orthorhombic YCuO$_{3}$ (yttrium copper oxide) (Pnma) | r2SCAN meta-GGA | hole effective mass along b: 2.7 mₑ | hole effective mass along the c axis: 2.9 mₑ | effective mass of holes in the a direction: 4.5 mₑ
monoclinic ZrCu intermetallic (P2$_{1}$/m) | r2SCAN meta-GGA | Zr 4d electron count per atom (filled states): 3.2 | Zr 4d-band center vs. E$_{F}$ (occupied states): -1.80 eV | Cu 3d electron count per atom (filled states): 9.6 | Cu 3d-band center vs. E$_{F}$ (occupied states): -3.59 eV
monoclinic Cs$_{2}$Pt(CN)$_{4}$Cl$_{2}$ (C2/c) | r2SCAN shifted to the HSE06 gap | static refractive index n(0): 1.71 | ion-clamped dielectric constant: 2.94 | refractive index at a wavelength of 589 nm: 1.75 | Δn(λ → ∞): 0.048 | birefringence at 589 nm: 0.062 | Abbe number V$_{d}$: 31
tetragonal Sc$_{4}$FeCo intermetallic (P4/mmm) | r2SCAN meta-GGA | L*: 74 | a* coordinate in CIELAB color space: 4 | CIELAB yellow-blue coordinate b*: 3 | C*$_{ab}$: 5
cubic CuZnSn intermetallic (F-43m) | r2SCAN meta-GGA | real part of the dielectric function at 633 nm: 0.60 | imaginary part of the dielectric constant at a wavelength of 633 nm: 13
triclinic SrV$_{4}$O$_{10}$ (strontium vanadium oxide) (P-1) | r2SCAN+U | C45: 2.5 GPa | C46: -4.8 GPa | C56: 0.8 GPa
cubic Ca$_{6}$TaO$_{8}$ (calcium tantalum oxide) (Fm-3m) | r2SCAN meta-GGA | ε$_{2}$^inter(3 eV): 0.24 | ε$_{2}$^inter(5 eV): 0.14
monoclinic Cs$_{3}$Ce$_{2}$NpTe$_{6}$ (cesium cerium neptunium telluride) (C2/m) | r2SCAN+rVV10 | CBM effective mass: 27.00 mₑ
tetragonal YScPd$_{14}$ intermetallic (P4/mmm) | r2SCAN meta-GGA | wavelength at the reflectance minimum: 550 nm | R$_{min}$ at the reflectivity dip: 52 %
Ti8Nb2CrSb5 (I422) | r2SCAN meta-GGA | magnetic moment: 0.00 Bohr magnetons per atom
RhPtZnGa (Pmmm) | r2SCAN meta-GGA | ΔH$_{f}$: -0.65 eV per atom
PbCd2F8 (I-42m) | r2SCAN meta-GGA | m$_{h}$* (ab plane): 3.8 mₑ | hole effective mass along the c axis: 4.4 mₑ